Calculated properties

G0W0@r²SCAN run on Pd5ZnP [P4/mmm] finished: lifetime of electrons at 2 eV by G0W0 = 12.8 fs, inelastic mean free path of electrons at 2 eV by G0W0 = 8.8 nm, inelastic mean free path of electrons at 5 eV by G0W0 = 2.4 nm, lifetime of holes at 2 eV by G0W0 = 5.3 fs, inelastic mean free path of holes at 2 eV by G0W0 = 1.23 nm
G0W0@r²SCAN run on Ta4AlC3 [P63/mmc] finished: lifetime of electrons at 2 eV by G0W0 = 8.4 fs, inelastic mean free path of electrons at 2 eV by G0W0 = 3.6 nm, inelastic mean free path of electrons at 5 eV by G0W0 = 0.7 nm, lifetime of holes at 2 eV by G0W0 = 13.5 fs, inelastic mean free path of holes at 2 eV by G0W0 = 4.8 nm
G0W0@r²SCAN run on Sr2Au2Sn [P4/mbm], start: r²SCAN finished: lifetime of electrons at 2 eV by G0W0 = 4.7 fs, inelastic mean free path of electrons at 2 eV by G0W0 = 1.9 nm, lifetime of holes at 2 eV by G0W0 = 3.6 fs, inelastic mean free path of holes at 2 eV by G0W0 = 2.1 nm, inelastic mean free path of electrons at 5 eV by G0W0 = 0.82 nm
G0W0@r²SCAN run on Sc2RuRh [Fm-3m] finished: lifetime of electrons at 2 eV by G0W0 = 13.9 fs, inelastic mean free path of electrons at 2 eV by G0W0 = 5.9 nm, inelastic mean free path of electrons at 5 eV by G0W0 = 0.8 nm, lifetime of holes at 2 eV by G0W0 = 7.5 fs, inelastic mean free path of holes at 2 eV by G0W0 = 2.0 nm
G0W0@r²SCAN run on Ag2ZnAl [Pmm2] finished: lifetime of electrons at 2 eV by G0W0 = 14.8 fs, inelastic mean free path of electrons at 2 eV by G0W0 = 17.7 nm, inelastic mean free path of electrons at 5 eV by G0W0 = 4.58 nm, lifetime of holes at 2 eV by G0W0 = 11.8 fs, inelastic mean free path of holes at 2 eV by G0W0 = 13.2 nm
G0W0@r²SCAN run on YHf4N4 [I4/m] finished: lifetime of electrons at 2 eV by G0W0 = 8.2 fs, inelastic mean free path of electrons at 2 eV by G0W0 = 4.4 nm, inelastic mean free path of electrons at 5 eV by G0W0 = 0.8 nm, lifetime of holes at 2 eV by G0W0 = 4.7 fs, inelastic mean free path of holes at 2 eV by G0W0 = 1.9 nm
G0W0@r²SCAN run on SrCa2Zn2 [Cmmm] finished: lifetime of electrons at 2 eV by G0W0 = 3.02 fs, inelastic mean free path of electrons at 2 eV by G0W0 = 1.2 nm, inelastic mean free path of electrons at 5 eV by G0W0 = 0.3 nm, lifetime of holes at 2 eV by G0W0 = 1.9 fs, inelastic mean free path of holes at 2 eV by G0W0 = 1.0 nm
G0W0@r²SCAN run on Y4PtTe [Pnma] finished: lifetime of electrons at 2 eV by G0W0 = 3.33 fs, inelastic mean free path of electrons at 2 eV by G0W0 = 0.6 nm, inelastic mean free path of electrons at 5 eV by G0W0 = 0.2 nm, lifetime of holes at 2 eV by G0W0 = 1.9 fs, inelastic mean free path of holes at 2 eV by G0W0 = 0.7 nm
G0W0@r²SCAN run on ScNi [Pm-3m] finished: lifetime of electrons at 2 eV by G0W0 = 7.4 fs, inelastic mean free path of electrons at 2 eV by G0W0 = 2.0 nm, inelastic mean free path of electrons at 5 eV by G0W0 = 0.4 nm, lifetime of holes at 2 eV by G0W0 = 4.7 fs, inelastic mean free path of holes at 2 eV by G0W0 = 0.7 nm
G0W0@r²SCAN run on Sr3Al2Ge4 [C2/m] finished: lifetime of electrons at 2 eV by G0W0 = 14.5 fs, inelastic mean free path of electrons at 2 eV by G0W0 = 6.3 nm, inelastic mean free path of electrons at 5 eV by G0W0 = 1.18 nm, lifetime of holes at 2 eV by G0W0 = 13.3 fs, inelastic mean free path of holes at 2 eV by G0W0 = 4.8 nm
G0W0@r²SCAN run on Cr5B3 [I4/mcm] finished: lifetime of electrons at 2 eV by G0W0 = 3.23 fs, inelastic mean free path of electrons at 2 eV by G0W0 = 0.5 nm, inelastic mean free path of electrons at 5 eV by G0W0 = 0.3 nm, lifetime of holes at 2 eV by G0W0 = 7.8 fs, inelastic mean free path of holes at 2 eV by G0W0 = 1.3 nm
G0W0@r²SCAN run on half-Heusler MgCuSb [F-43m] finished: lifetime of electrons at 2 eV by G0W0 = 10.5 fs, inelastic mean free path of electrons at 2 eV by G0W0 = 10.0 nm, inelastic mean free path of electrons at 5 eV by G0W0 = 3.9 nm, lifetime of holes at 2 eV by G0W0 = 10.2 fs, inelastic mean free path of holes at 2 eV by G0W0 = 8.3 nm
G0W0@r²SCAN run on MgTi3N4 [Cmmm] finished: lifetime of electrons at 2 eV by G0W0 = 2.6 fs, inelastic mean free path of electrons at 2 eV by G0W0 = 0.5 nm, inelastic mean free path of electrons at 5 eV by G0W0 = 0.335 nm, lifetime of holes at 2 eV by G0W0 = 9.2 fs, inelastic mean free path of holes at 2 eV by G0W0 = 3.9 nm
G0W0@r²SCAN run on KTaSe3 [P63mc] finished: lifetime of electrons at 2 eV by G0W0 = 3.7 fs, inelastic mean free path of electrons at 2 eV by G0W0 = 0.9 nm, inelastic mean free path of electrons at 5 eV by G0W0 = 1.2 nm, lifetime of holes at 2 eV by G0W0 = 2.7 fs, inelastic mean free path of holes at 2 eV by G0W0 = 0.8 nm
G0W0@r²SCAN run on Au2Cd3 [I4/mmm] finished: lifetime of electrons at 2 eV by G0W0 = 18.2 fs, inelastic mean free path of electrons at 2 eV by G0W0 = 21.2 nm, inelastic mean free path of electrons at 5 eV by G0W0 = 5.52 nm, lifetime of holes at 2 eV by G0W0 = 13.7 fs, inelastic mean free path of holes at 2 eV by G0W0 = 16.7 nm
G0W0@r²SCAN run on Mg2Pt2Ga [C2/c], start: r²SCAN finished: lifetime of electrons at 2 eV by G0W0 = 8.1 fs, inelastic mean free path of electrons at 2 eV by G0W0 = 5.5 nm, lifetime of holes at 2 eV by G0W0 = 11.1 fs, inelastic mean free path of holes at 2 eV by G0W0 = 3.8 nm, inelastic mean free path of electrons at 5 eV by G0W0 = 1.7 nm